First-principles data

Within PW91, the Sb_Si defect (4-fold site) in ordered Ge0.5Si2.5N4 in R-3m (1/20 substitution) is found to have a theoretical widest gap near the Fermi level of 1.899 eV and a theoretical gap between filled and empty levels of 0.000 eV.
The Y_Hf defect in HfSiO4 in Cmmm (1/4 substitution) was studied in TPSS, where its theoretical widest gap near the Fermi level equals 2.269 eV and its theoretical gap between filled and empty levels equals 0.000 eV. When undoped HfSiO4 (amorphous) is measured, the band gap is 6.0 eV.
Within HSE06@PBE, the neutral V_O defect (site 5 of 6) in YLa3O6 in P3m1 (supercell of 40 atoms) is found to have a theoretical widest gap near the Fermi level of 3.909 eV and a theoretical gap between filled and empty levels of 1.657 eV.
Within PBE0@PBE, SnGeSi2C4 in Pm is found to have a theoretical widest gap near the Fermi level of 2.379 eV and a theoretical gap between filled and empty levels of 2.379 eV.